| Crystal | Case | Theory | Remark | Result |
|---|---|---|---|---|
| non-crystalline In-Zn oxide of metal composition In:Zn = 5:1 | O atom (bonded to 3 In and 1 Zn; 2.83 Å from the defect) at an O vacancy holding one H (charge +1; as H on metal; the missing O was bonded to 3 In; nearest metals In at 1.9 Å, In at 2.0 Å, In at 2.1 Å, Zn at 3.5 Å and In at 3.5 Å) | HSE06 on r2SCAN geometries | such values missed their lab check; a learned potential made the glass | quadrupole coupling C_Q of ¹⁷O 2.79 MHz |
| amorphous In-Ga-Zn-O (In:Ga:Zn = 1:3:2) | O atom (bonded to 1 In, 1 Ga and 1 Zn at 1.83 to 2.14 Å), quenched, defect-free, sample ID 6 | r2SCAN with semicore states | such values missed their lab check; a learned potential made the glass | quadrupole coupling C_Q of ¹⁷O 4.91 MHz |
| amorphous Ga2O3 | O atom (bonded to 3 Ga; 2.64 Å from the defect) at interstitial H (charge +1; as a hydroxyl; nearest metals Ga at 2.3 Å, Ga at 2.3 Å, Ga at 2.5 Å, Ga at 2.5 Å and Ga at 3.1 Å) | HSE06 on r2SCAN geometries | such values missed their lab check; a learned potential made the glass | quadrupole coupling C_Q of ¹⁷O 6.00 MHz |
| amorphous In-Ga-Zn-O (In:Ga:Zn = 10:1:1) | O atom (bonded to 3 In at 2.11 to 2.26 Å), quenched, defect-free, sample ID 6 | r2SCAN with semicore states | such values missed their lab check; a learned potential made the glass; the sign means little, as η is near 1 | quadrupole coupling C_Q of ¹⁷O 2.11 MHz |
| non-crystalline In-Zn oxide of metal composition In:Zn = 1:5 | O atom (of a hydroxyl; neighbours Zn at 2.03 Å (which has 4 O), Zn at 2.13 Å (5 O), In at 2.19 Å (5 O); H at 1.011 Å; 1.01 Å from the defect) at interstitial H (charge -1; as a hydroxyl; nearest metals Zn at 2.5 Å, Zn at 2.6 Å, Zn at 2.6 Å, Zn at 2.7 Å and In at 2.7 Å) | HSE06 on r2SCAN geometries | such values missed their lab check; a learned potential made the glass; it may ionize in a larger cell; metals trap two of the electrons, and in HSE06 such forms are almost never as stable as charge +1; includes a lasting rearrangement of the glass | quadrupole coupling C_Q of ¹⁷O -3.85 MHz; field-gradient asymmetry η 0.73 |
| non-crystalline In-Zn oxide of metal composition In:Zn = 2:1 | O atom (bonded to 4 In; 2.99 Å from the defect) at an O vacancy holding one H (charge +1; as H on metal; the missing O was bonded to 4 In and 1 Zn; nearest metals Zn at 2.1 Å, In at 2.3 Å, In at 2.3 Å, In at 2.5 Å and In at 2.7 Å) | DFT (r2SCAN) | such values missed their lab check; a learned potential made the glass | quadrupole coupling C_Q of ¹⁷O 2.50 MHz; field-gradient asymmetry η 0.35 |
| amorphous In-Ga-Zn-O (In:Ga:Zn = 3:2:1) | O atom (bonded to 3 In; 3.18 Å from the defect) at an O vacancy (charge +2; the missing O was bonded to 3 In and 1 Ga; nearest metals In at 2.3 Å, In at 2.4 Å, Ga at 2.4 Å, In at 2.5 Å and Ga at 3.7 Å) | HSE06 on r2SCAN geometries | such values missed their lab check; a learned potential made the glass | quadrupole coupling C_Q of ¹⁷O 5.14 MHz |
| amorphous In-Ga-Zn-O (In:Ga:Zn = 1:4:1) | O atom (of a hydroxyl; neighbours Ga at 1.94 Å (which has 5 O), In at 2.36 Å (6 O); H at 0.968 Å; 0.97 Å from the defect) at interstitial H (charge -1; as a hydroxyl; nearest metals Ga at 2.4 Å, Ga at 2.7 Å, In at 2.8 Å, In at 3.0 Å and Ga at 3.1 Å) | DFT (r2SCAN) | such values missed their lab check; a learned potential made the glass; metals trap two of the electrons, and in HSE06 such forms are almost never as stable as charge +1; the sign means little, as η is near 1 | quadrupole coupling C_Q of ¹⁷O 7.31 MHz; field-gradient asymmetry η 0.85 |
| amorphous In-Ga-Zn oxide (In:Ga:Zn = 1:3:6) | O atom (bonded to 1 In and 3 Zn at 1.92 to 2.21 Å), defect-free, quenched sample 5 | r2SCAN with semicore states | such values missed their lab check; a learned potential made the glass | quadrupole coupling C_Q of ¹⁷O 1.86 MHz |
| non-crystalline Ga-Zn oxide of metal composition Ga:Zn = 1:2 | O atom (bonded to 1 Ga and 3 Zn at 1.86 to 2.12 Å), quenched, defect-free, sample ID 3 | r2SCAN with semicore states | such values missed their lab check; a learned potential made the glass | quadrupole coupling C_Q of ¹⁷O 2.95 MHz |
| amorphous In-Ga oxide (In:Ga = 2:1) | O atom (bonded to 3 In and 1 Ga at 1.98 to 2.27 Å), defect-free, quenched sample 8 | LAK on r2SCAN geometries | such values missed their lab check; a learned potential made the glass | quadrupole coupling C_Q of ¹⁷O 2.80 MHz |
| amorphous In-Ga-Zn-O (In:Ga:Zn = 4:1:1) | O atom (bonded to 1 In, 1 Ga and 1 Zn; 3.51 Å from the defect) at interstitial H (charge -1; as a hydroxyl; nearest metals Ga at 2.4 Å, In at 2.7 Å, In at 2.7 Å, In at 2.9 Å and In at 3.1 Å) | HSE06 on r2SCAN geometries | such values missed their lab check; a learned potential made the glass; metals trap two of the electrons, and in HSE06 such forms are almost never as stable as charge +1; includes a lasting rearrangement of the glass | quadrupole coupling C_Q of ¹⁷O 3.48 MHz |
| a-InGaZnO4 model prepared by cooling at 270 K/ps | O atom (neighbours Ga at 1.92 Å (which has 4 O), Zn at 2.16 Å (4 O), In at 2.16 Å (6 O), In at 2.23 Å (5 O); 1.53 Å from the defect) at an O vacancy (charge +2; the missing O was bonded to 1 In and 2 Ga; nearest metals Ga at 2.0 Å, In at 2.1 Å, In at 2.8 Å, Ga at 3.0 Å and Ga at 3.1 Å) | LAK on r2SCAN geometries | such values missed their lab check; a learned potential made the glass | quadrupole coupling C_Q of ¹⁷O 1.66 MHz; field-gradient asymmetry η 0.14 |
| amorphous In-Ga-Zn-O (In:Ga:Zn = 3:1:2) | O atom (bonded to 3 In and 1 Zn; 3.13 Å from the defect) at two interstitial H from a split H2 (charge 0; as one H on metal and a hydroxyl; the metals nearest to either H are Zn at 1.6 Å, Zn at 1.9 Å, Ga at 2.3 Å, Zn at 2.5 Å and In at 2.7 Å) | DFT (r2SCAN) | such values missed their lab check; a learned potential made the glass; includes a lasting rearrangement of the glass | quadrupole coupling C_Q of ¹⁷O -2.19 MHz; field-gradient asymmetry η 0.75 |
| amorphous Ga-Zn oxide (Ga:Zn = 5:1) | O atom (bonded to 2 Ga and 1 Zn; 3.83 Å from the defect) at interstitial H (charge +1; as a hydroxyl; nearest metals Ga at 2.5 Å, Ga at 2.6 Å, Ga at 3.1 Å, Ga at 3.4 Å and Ga at 3.5 Å) | LAK on r2SCAN geometries | such values missed their lab check; a learned potential made the glass | quadrupole coupling C_Q of ¹⁷O 4.88 MHz |
| amorphous In-Ga-Zn oxide (In:Ga:Zn = 5:1:6) | O atom (bonded to 2 In, 1 Ga and 1 Zn at 1.86 to 2.35 Å), defect-free, quenched sample 5 | LAK on r2SCAN geometries | such values missed their lab check; a learned potential made the glass | quadrupole coupling C_Q of ¹⁷O 2.58 MHz |
| non-crystalline Ga-Zn oxide of metal composition Ga:Zn = 1:5 | O atom (bonded to 1 Ga and 3 Zn; 3.71 Å from the defect) at an O vacancy with one H 2.3 Å away (charge -1; as H on metal; the missing O was bonded to 1 Ga and 3 Zn; the metals nearest to the vacant site are Zn at 1.3 Å, Ga at 1.5 Å, Zn at 2.0 Å, Zn at 2.4 Å and Zn at 3.5 Å) | DFT (r2SCAN) | such values missed their lab check; a learned potential made the glass; metals trap two of the electrons, and in HSE06 such forms are almost never as stable as charge +1; the sign means little, as η is near 1 | quadrupole coupling C_Q of ¹⁷O -2.08 MHz; field-gradient asymmetry η 0.98 |
| non-crystalline Ga-Zn oxide of metal composition Ga:Zn = 1:1 | O atom (neighbours Ga at 1.79 Å (which has 4 O), Zn at 1.92 Å (4 O), Zn at 1.97 Å (4 O); 2.52 Å from the defect) at an O vacancy holding one H (charge -1; as H on metal; the missing O was bonded to 2 Ga and 1 Zn; nearest metals Ga at 1.2 Å, Ga at 1.8 Å, Zn at 2.1 Å, Ga at 3.4 Å and Ga at 3.7 Å) | DFT (r2SCAN) | such values missed their lab check; a learned potential made the glass; metals trap two of the electrons; the sign means little, as η is near 1 | quadrupole coupling C_Q of ¹⁷O -6.30 MHz; field-gradient asymmetry η 0.95 |
| non-crystalline In-Zn oxide of metal composition In:Zn = 1:1 | O atom (bonded to 2 In and 1 Zn at 1.92 to 2.25 Å), quenched, defect-free, sample ID 7 | r2SCAN with semicore states | such values missed their lab check; a learned potential made the glass; the sign means little, as η is near 1 | quadrupole coupling C_Q of ¹⁷O -4.35 MHz |
| amorphous In-Ga-Zn-O (In:Ga:Zn = 1:2:1) | O atom (bonded to 1 In and 2 Ga; 3.69 Å from the defect) at an O vacancy (charge 0; the missing O was bonded to 1 In, 1 Ga and 1 Zn; nearest metals In at 1.3 Å, Ga at 1.7 Å, Zn at 3.2 Å, In at 3.4 Å and Zn at 3.5 Å) | HSE06 on r2SCAN geometries | such values missed their lab check; a learned potential made the glass; includes a lasting rearrangement of the glass | quadrupole coupling C_Q of ¹⁷O 5.19 MHz |
| amorphous In-Ga-Zn-O (In:Ga:Zn = 2:3:1) | O atom (bonded to 1 In, 2 Ga and 1 Zn; 2.70 Å from the defect) at an O vacancy with one H 6.0 Å away (charge -1; as H on metal; the missing O was bonded to 1 In and 2 Ga; the metals nearest to the vacant site are In at 2.0 Å, Zn at 2.3 Å, Ga at 2.5 Å, Ga at 3.0 Å and In at 3.1 Å) | HSE06 on r2SCAN geometries | such values missed their lab check; a learned potential made the glass; it may ionize in a larger cell; metals trap two of the electrons, and in HSE06 such forms are almost never as stable as charge +1 | quadrupole coupling C_Q of ¹⁷O 1.89 MHz |
| non-crystalline Ga-Zn oxide of metal composition Ga:Zn = 2:1 | O atom (neighbours Ga at 1.79 Å (which has 4 O), Ga at 1.82 Å (4 O), Zn at 2.10 Å (5 O); 3.01 Å from the defect) at an O vacancy (charge +2; the missing O was bonded to 3 Ga; nearest metals Ga at 2.0 Å, Ga at 2.5 Å, Ga at 3.1 Å, Ga at 3.5 Å and Ga at 3.5 Å) | HSE06 on r2SCAN geometries | such values missed their lab check; a learned potential made the glass; the sign means little, as η is near 1 | quadrupole coupling C_Q of ¹⁷O 5.36 MHz; field-gradient asymmetry η 0.96 |
| non-crystalline In-Ga oxide of metal composition In:Ga = 1:1 | O atom (bonded to 3 Ga at 1.82 to 2.10 Å), quenched, defect-free, sample ID 6 | LAK on r2SCAN geometries | such values missed their lab check; a learned potential made the glass | quadrupole coupling C_Q of ¹⁷O 4.82 MHz |
| amorphous In-Ga-Zn-O (In:Ga:Zn = 2:1:1) | O atom (bonded to 1 Ga and 2 Zn; 3.40 Å from the defect) at interstitial H (charge -1; as a hydroxyl; nearest metals Zn at 2.6 Å, In at 2.7 Å, In at 3.0 Å, In at 3.1 Å and In at 3.1 Å) | LAK on r2SCAN geometries | such values missed their lab check; a learned potential made the glass; metals trap two of the electrons, and in HSE06 such forms are almost never as stable as charge +1; includes a lasting rearrangement of the glass | quadrupole coupling C_Q of ¹⁷O 4.98 MHz |
| amorphous In-Ga-Zn oxide (In:Ga:Zn = 1:1:2) | O atom (bonded to 1 In and 2 Zn; 3.04 Å from the defect) at interstitial H (charge +1; as a hydroxyl; nearest metals Ga at 2.5 Å, In at 2.6 Å, In at 2.7 Å, Ga at 2.9 Å and Zn at 3.0 Å) | HSE06 on r2SCAN geometries | such values missed their lab check; a learned potential made the glass | quadrupole coupling C_Q of ¹⁷O 5.30 MHz |
| amorphous In2O3 | O atom (bonded to 4 In; 2.66 Å from the defect) at an O vacancy with one H 2.8 Å away (charge -1; as H on metal; the missing O was bonded to 4 In; the metals nearest to the vacant site are In at 1.8 Å, In at 2.1 Å, In at 2.1 Å, In at 2.6 Å and In at 3.7 Å) | HSE06 on r2SCAN geometries | such values missed their lab check; a learned potential made the glass; it may ionize in a larger cell; metals trap two of the electrons, and in HSE06 such forms are almost never as stable as charge +1 | quadrupole coupling C_Q of ¹⁷O 2.88 MHz |
| amorphous In-Ga oxide (In:Ga = 1:2) | O atom (bonded to 2 In and 1 Ga at 1.82 to 2.21 Å), defect-free, quenched sample 8 | LAK on r2SCAN geometries | such values missed their lab check; a learned potential made the glass | quadrupole coupling C_Q of ¹⁷O 4.94 MHz |
| amorphous In-Ga oxide (In:Ga = 3:1) | O atom (bonded to 2 In and 2 Ga; 3.75 Å from the defect) at two interstitial H from a split H2 (charge 0; as one H on metal and a hydroxyl; the metals nearest to either H are In at 1.9 Å, In at 2.4 Å, Ga at 2.4 Å, In at 2.5 Å and In at 2.9 Å) | DFT (r2SCAN) | such values missed their lab check; a learned potential made the glass | quadrupole coupling C_Q of ¹⁷O -2.23 MHz; field-gradient asymmetry η 0.81 |
| non-crystalline In-Zn oxide of metal composition In:Zn = 1:3 | O atom (bonded to 4 Zn; 3.05 Å from the defect) at an O vacancy (charge 0; the missing O was bonded to 1 In and 3 Zn; nearest metals Zn at 1.6 Å, Zn at 1.8 Å, Zn at 1.8 Å, In at 2.6 Å and Zn at 3.1 Å) | DFT (r2SCAN) | such values missed their lab check; a learned potential made the glass | quadrupole coupling C_Q of ¹⁷O -2.26 MHz; field-gradient asymmetry η 0.64 |
| amorphous In-Ga-Zn oxide (In:Ga:Zn = 5:1:3) | O atom (neighbours Zn at 1.95 Å (which has 4 O), In at 2.10 Å (5 O), In at 2.20 Å (5 O), In at 2.37 Å (6 O); 1.8 Å from the defect) at an O vacancy (charge +2; the missing O was bonded to 2 In and 2 Zn; nearest metals Zn at 1.8 Å, Zn at 2.0 Å, In at 2.4 Å, In at 2.4 Å and Ga at 3.1 Å) | HSE06 on r2SCAN geometries | such values missed their lab check; a learned potential made the glass; includes a lasting rearrangement of the glass; the sign means little, as η is near 1 | quadrupole coupling C_Q of ¹⁷O -1.56 MHz; field-gradient asymmetry η 0.70 |
| amorphous In-Ga-Zn-O (In:Ga:Zn = 2:1:3) | O atom (bonded to 2 In and 1 Zn at 2.02 to 2.23 Å), quenched, defect-free, sample ID 4 | LAK on r2SCAN geometries | such values missed their lab check; a learned potential made the glass | quadrupole coupling C_Q of ¹⁷O 4.17 MHz |
| non-crystalline In-Zn oxide of metal composition In:Zn = 1:2 | O atom (bonded to 2 In and 2 Zn; 3.59 Å from the defect) at an O vacancy (charge +2; the missing O was bonded to 3 Zn; nearest metals Zn at 2.1 Å, Zn at 2.2 Å, Zn at 2.8 Å, Zn at 2.8 Å and Zn at 3.2 Å) | HSE06 on r2SCAN geometries | such values missed their lab check; a learned potential made the glass | quadrupole coupling C_Q of ¹⁷O -2.64 MHz |